{"compound": "Heusler LiAg2Sn(110) slab", "system": "film thickness 9.3 Å", "method": "DFT (PBEsol)", "surface energy per unit area [J/m2]": 0.73}
{"compound": "RuAl2(110) slab", "space_group": "I4/mmm", "system": "film thickness 4.4 Å", "method": "SCAN", "remark": "doubtful: it includes the strain energy of another functional's geometry", "surface energy per unit area [J/m2]": 2.11}
{"compound": "BaFe2S3(110) slab", "space_group": "Cmcm", "system": "film thickness 13.6 Å", "method": "DFT (PBE)", "remark": "doubtful", "surface energy per unit area [J/m2]": 0.32}
{"compound": "hexagonal LiO", "space_group": "P63/mmc", "system": "(11-20) surface, 7.9 Å film", "method": "r2SCAN meta-GGA", "remark": "doubtful: it includes the strain energy of another functional's geometry", "surface energy per unit area [J/m2]": 1.04}
{"compound": "Ba2OS(11-20) slab", "space_group": "P3m1", "system": "film thickness 6.9 Å", "method": "PET-OMAD-S (machine-learned potential)", "surface energy per unit area [J/m2]": 0.24}
{"compound": "NiAl3(11-20) slab", "space_group": "R-3m", "system": "film thickness 8.4 Å", "method": "vdW-DF-cx", "remark": "doubtful: it includes the strain energy of another functional's geometry", "surface energy per unit area [J/m2]": 1.58}
{"compound": "AgAl(10-10) slab", "space_group": "R-3m", "system": "film thickness 5.9 Å", "method": "PET-MAD-S 1.6 (machine-learned potential)", "surface energy per unit area [J/m2]": 1.01}
{"compound": "rutile MoO2(001) slab", "system": "film thickness 4.8 Å", "method": "DFT (PBEsol)", "surface energy per unit area [J/m2]": 1.61}
{"compound": "Si2CN4(100) slab", "space_group": "Aea2", "system": "film thickness 13.8 Å", "method": "DFT-LDA", "remark": "doubtful: it includes the strain energy of another functional's geometry", "surface energy per unit area [J/m2]": 1.50}
{"compound": "LuNi4P2(001) slab", "space_group": "P42/mnm", "system": "film thickness 7.1 Å", "method": "DFT (PBEsol)", "surface energy per unit area [J/m2]": 2.16}
{"compound": "CdZnSe2", "space_group": "R3m", "system": "(11-20) surface, 8.1 Å film", "method": "PBE+D3(BJ)", "remark": "doubtful: it includes the strain energy of another functional's geometry", "surface energy per unit area [J/m2]": 0.46}
{"compound": "gamma-TiCu(001) slab", "space_group": "P4/nmm", "system": "film thickness 11.8 Å", "method": "DFT-LDA", "remark": "doubtful: it includes the strain energy of another functional's geometry", "surface energy per unit area [J/m2]": 2.84}
{"compound": "In2AlAsSb2(11-20) slab", "space_group": "P3m1", "system": "film thickness 4.5 Å", "method": "DFT (PBE)", "surface energy per unit area [J/m2]": 0.28}
{"compound": "TiRh", "space_group": "P-6m2", "system": "(11-20) surface, 10.0 Å film", "method": "DFT (PBE)", "remark": "doubtful: it includes the strain energy of another functional's geometry", "surface energy per unit area [J/m2]": 1.64}
{"compound": "Cd2ZnTe3(010) slab", "space_group": "Imm2", "system": "film thickness 6.7 Å", "method": "bond-order (force field)", "surface energy per unit area [J/m2]": 0.59}
{"compound": "Cd2NF(11-20) slab", "space_group": "R-3m", "system": "film thickness 6.9 Å", "method": "DFT-LDA", "surface energy per unit area [J/m2]": 1.34}
{"compound": "TiNbSi4(010) slab", "space_group": "P21/m", "system": "film thickness 7.1 Å", "method": "DFT (PBEsol)", "surface energy per unit area [J/m2]": 1.69}
{"compound": "Cu2O(111) slab", "space_group": "Pn-3m", "system": "film thickness 12.2 Å", "method": "rigid-ion Morse (force field)", "surface energy per unit area [J/m2]": 0.73}
{"compound": "HfTa2Si6", "space_group": "C222", "system": "(001) surface, 19.9 Å film", "method": "PET-MAD-S 1.6 (machine-learned potential)", "surface energy per unit area [J/m2]": 2.28}
{"compound": "TaW2(001) slab", "space_group": "Fmmm", "system": "film thickness 13.5 Å", "method": "DFT-LDA", "remark": "doubtful: it includes the strain energy of another functional's geometry", "surface energy per unit area [J/m2]": 3.59}
{"compound": "ordered Zr0.5Ti0.5Si(100) slab", "space_group": "Pmn21", "system": "film thickness 7.5 Å", "method": "optB88-vdW", "remark": "doubtful: it includes the strain energy of another functional's geometry", "surface energy per unit area [J/m2]": 1.94}
{"compound": "Li3Cl2I", "space_group": "I4/mmm", "system": "(100) surface, 9.7 Å film", "method": "DFT (PBEsol)", "remark": "doubtful: the cell's symmetry or starting geometry may have kept it from a lower structure", "surface energy per unit area [J/m2]": 0.22}
{"compound": "MgTaNbO6(100) slab", "space_group": "P-421m", "system": "film thickness 7.1 Å", "method": "r2SCAN meta-GGA", "surface energy per unit area [J/m2]": 1.19}
{"compound": "TiNbGe4", "space_group": "F222", "system": "(110) surface, 6.6 Å film", "method": "DFT (PBE)", "surface energy per unit area [J/m2]": 1.28}
{"compound": "Ag", "space_group": "Fm-3m", "system": "(001) surface, 10.1 Å film", "method": "SCC-DFTB (tight binding)", "surface energy per unit area [J/m2]": 1.20, "observed": "Ag (Fm-3m): mean surface energy 1.13 J/m²"}
{"compound": "HgTe(110) slab", "space_group": "F-43m", "system": "film thickness 4.6 Å", "method": "r2SCAN meta-GGA", "surface energy per unit area [J/m2]": 0.12}
{"compound": "InAlNSb(11-20) slab", "space_group": "R3m", "system": "film thickness 7.9 Å", "method": "DFT (PBE)", "surface energy per unit area [J/m2]": 0.26}
{"compound": "ordered Mg0.25Cd0.25Zn0.5O(010) slab", "space_group": "Amm2", "system": "film thickness 4.0 Å", "method": "revPBE", "remark": "doubtful: it includes the strain energy of another functional's geometry", "surface energy per unit area [J/m2]": 2.24}
{"compound": "Al2Cu(11-20) slab", "space_group": "P-3m1", "system": "film thickness 7.1 Å", "method": "DFT-LDA", "remark": "doubtful: it includes the strain energy of another functional's geometry", "surface energy per unit area [J/m2]": 1.29}
{"compound": "NiSn(010) slab", "space_group": "Pnma", "system": "film thickness 9.5 Å", "method": "DFT (PBEsol)", "surface energy per unit area [J/m2]": 1.44}
{"compound": "L12 TaCo3(111) slab", "space_group": "Pm-3m", "system": "film thickness 8.3 Å", "method": "DFT (PBEsol)", "surface energy per unit area [J/m2]": 3.11}
{"compound": "TiTaSi4(010) slab", "space_group": "P21/m", "system": "film thickness 5.4 Å", "method": "rSCAN", "remark": "doubtful: it includes the strain energy of another functional's geometry", "surface energy per unit area [J/m2]": 1.60}